Calculated properties

Calculations on Ge2N2O (No. 44) with PBE yield a longest distance from Ge to its first shell of neighbours of 1.866 Å. Calculations on Ge3Si3N8 (C2) (-1% uniaxial strain along [001]) with PBEsol yield a longest distance from Ge to its first shell of neighbours of 1.862 Å and a mean transverse strain of 0.353 %.